Calculated properties

## ZnIn2S2Se2 (P1)
optB88-vdW+U results
reciprocal of the direction-averaged inverse hole effective mass: 0.342 mₑ

## Zr3SiSe (Cmcm)
LDA results
near-Fermi-level density of states (DOS, window half-width ≈ 0.2 eV): 0.608 states/eV per atom

## WSi (P4/nmm), +2% uniaxial strain along [100]
PET-OMAD-S (machine-learned potential) results
mean atomic volume: 14 A^3/atom

## In2Pd3Zn (P4/mmm), in the Mg2Pd3Zn lattice
PBEsol results
ρλ product along [001]: 11.32 10⁻¹⁶ Ω m²